Within r2SCAN+rVV10, an unsupported (001) nanosheet comprising 5 cationic layers of m-Hf₀.₅Zr₀.₅O₂ (P21/c) (bare, with alternating planes of hafnium and zirconium) (remark: not checked against measurements) is found to have a mean bond length of O bound to 2 cations (at the face with the higher vacuum level) of 2.03 Å, a mean Bader charge of O bound to 2 cations (at the face with the higher vacuum level) of -1.28 e, a mean bond length of O bound to 3 cations (at the face with the higher vacuum level) of 2.06 Å, a mean Bader charge of O bound to 3 cations (at the face with the higher vacuum level) of -1.28 e, a mean bond length of O bound to 4 cations (at the face with the higher vacuum level) of 2.24 Å and a mean Bader charge of O bound to 4 cations (at the face with the higher vacuum level) of -1.37 e. An isolated [0001] wire in vacuum, 1.05 nm in diameter, of Co (cobalt) (P6₃/mmc, hexagonal) (33-atom repeat unit, axial transport at 300 K) was studied in GGA-PBEsol (remark: not checked against measurements; a lower magnetic state may have been missed; the k-mesh may miscount a channel), where its ballistic conductance (Fermi level shifted by -0.2 eV) equals 8.40 G₀, its ballistic conductance (Fermi level shifted by -0.1 eV) equals 9.41 G₀, its ballistic conductance (Fermi level shifted by +0.1 eV) equals 9.47 G₀ and its ballistic conductance (Fermi level shifted by +0.2 eV) equals 9.71 G₀. Within r2SCAN-D4//ωB97X-D3(BJ), the gas-phase dissociative electron attachment e⁻ + In(dmae) → In + dmae⁻ (dmae: 2-dimethylaminoethoxo) (remark: not checked against measurements) is found to have a thermochemical threshold energy at 0 K of 2.04 eV. A substitutional P impurity at the Sb site in cubic gallium antimonide (chemical potentials referenced to the elemental phases) was studied in r2SCAN+rVV10 with HSE06 band edges (remark: an unsure finite-size correction; not checked against measurements), where its formation energy with Fermi level in mid gap equals -0.19 eV and its most stable charge with Fermi level in mid gap equals 0.00 e. Within r2SCAN on r2SCAN+rVV10 geometries, a surface Co atom (bonded to 7 Si, and to Sn of the adsorbate; 0.4 Å below the adsorbate-free surface's top heavy atom) beside reacted Sn(NMe2)4 (split into C6H18N3Sn (on Co and Si) and C2H6N (on Si)) on bare CoSi2(111), ending in a Si-Co-Si trilayer (coverage 0.91 per nm²) (remark: other products may be lower) is found to have a Bader charge of Co (ground state) of -0.90 e and a Bader charge of Co (with the core hole, counting its charge) of -0.65 e. Within scalar-relativistic LDA, a single gas-phase pair of neutral B and Tc atoms (spin treatment: unrestricted, state: lowest found) (remark: unlike r2SCAN's) is found to have a net number of unpaired spins (0.9 Å apart) of 0.00. Within B2GP-PLYP-D3(BJ)//ωB97X-D3(BJ), the loss of I⁻ from TaI₂ on gas-phase electron attachment to leave neutral TaI (remark: not checked against measurements; a ground state's spin is unsure) is found to have a thermochemical threshold energy at 0 K of 1.24 eV. the reaction IrF₃(NH₂)(g) + e⁻ → IrF₃(g) + NH₂⁺(g) + 2e⁻ was studied in ωB97M-V//ωB97X-D3(BJ) (remark: not checked against measurements), where its thermochemical threshold energy at 0 K equals 14.14 eV. the reaction SiICH2CHCH2* → CH2CHCH2* + SiI* on Ni-terminated δ-Ni2Si(100) (axes b < a < c) was studied in harmonic transition-state theory on optB88-vdW//rev-vdW-DF2 (remark: the same calculation in rev-vdW-DF2 missed its lab check on barriers; a bond is so stretched that an adsorbate may be little more than its pieces; the saddle has no imaginary mode on a rigid slab; an earlier saddle may be higher), where its log10 of the backward rate constant in s⁻¹ (300 °C, per site at unit coverages) equals 7.3. Within r2SCAN+rVV10, the reaction O(surface) + 2 HBr(g) → 2 Br(surface) + H2O(g) on initially bare wurtzite ZnO(10-10), after replacing 3.0 O per nm² by 2 Br each (1.34 nm² cell) (remark: not checked against measurements; a rebuilt layer, which a real surface needn't reach) is found to have a mean reaction energy (from zero up to this coverage) of -2.79 eV and a mean reaction energy (from 1.5 per nm² up to this coverage) of -2.78 eV. a freestanding ZrO₂ membrane with (110) faces and 8 cation layers, derived from the polar oIII polymorph (Pca2_1) (c as polar axis, peroxo groups on both surfaces from 3 additional O per 37 Å² on each) was studied in r2SCAN+rVV10 (remark: not checked against measurements), where its mean bond length of O bound to 3 cations (at the surface) equals 2.07 Å, its mean Bader charge of O bound to 3 cations (at the surface) equals -1.31 e, its mean bond length of peroxide O bound to 1 cation (at the surface) equals 2.06 Å, its mean Bader charge of peroxide O bound to 1 cation (at the surface) equals -0.52 e, its mean bond length of peroxide O bound to 2 cations (at the surface) equals 2.21 Å and its mean Bader charge of peroxide O bound to 2 cations (at the surface) equals -0.66 e. Bis(ethylcyclopentadienyl)ruthenium adsorbed on a full inhibitor layer of butanoic acid (bound by nPrCOOH + NH2* → C4H7O2* + NH3; 4.3 per nm²), less one molecule per cell, on a-Si₃N₄ with an areal density of 4.3 per nm² for NH₂ and 4.3 per nm² for NH (1.16 nm² of surface per supercell) was studied in transition-state theory on optB88-vdW//r2SCAN+rVV10 (remark: not checked against measurements; one patch of a glass that a learned potential made; the slab has a lower form; with estimated vibrations), where its Arrhenius activation energy of molecular desorption (250 °C) equals 0.90 eV, its log10 of the rate constant of molecular desorption in s⁻¹ (150 °C) equals 7.5, its log10 of the rate constant of molecular desorption in s⁻¹ (250 °C) equals 9.6 and its log10 of the rate constant of molecular desorption in s⁻¹ (350 °C) equals 11.0. Within binary-encounter-Bethe (BEB) theory on Hartree-Fock orbitals with an ωB97M-V threshold, gaseous CH3Br (name: bromomethane) (remark: not checked against measurements) is found to have a total electron-impact ionization cross section at 12 eV of 0.510 Å², a total electron-impact ionization cross section at 15 eV of 1.50 Å², a total electron-impact ionization cross section at 20 eV of 3.20 Å², a total electron-impact ionization cross section at 30 eV of 5.44 Å², a total electron-impact ionization cross section at 50 eV of 7.08 Å² and a total electron-impact ionization cross section at 70 eV of 7.27 Å². Within RPBE//rev-vdW-DF2, the elementary step Ti(HI)NI* → TiNI* + HI* on TiN(100) with mixed N/Ti termination is found to have an activation barrier from the adsorbed reactant of 0.42 eV. Al(acac)(CH3) adsorbed on Al-terminated θ-CuAl2(001) precovered with 10.9 O per nm² (1.46 nm² cell, acac: acetylacetonate) was studied in rev-vdW-DF2 (remark: the surface itself rearranges; the layer rearranges into a lower form than its reference; the layer has a lower arrangement that the search missed; may include a further rebuilding of the surface), where its Al-C bond length within the adsorbate equals 1.94 Å, its longest C-C bond length within the adsorbate equals 1.50 Å, its Al-O bond length within the adsorbate equals 1.82 Å and its C-O bond length within the adsorbate equals 1.30 Å. Within LC-ωPBE, Si dangling bond back-bonded to two Si and one O near the Al₂O₃/Si(001) interface (0.6 Å into the Si from interface 1, the upper (001) face of Si against Al2O3, total charge 0, reaction: Si• + HF → Si-F + H) (remark: one path at one site in one model; the released atom ends up bonded, not free; not checked against measurements) is found to have a reaction energy (final less initial state) of -0.25 eV.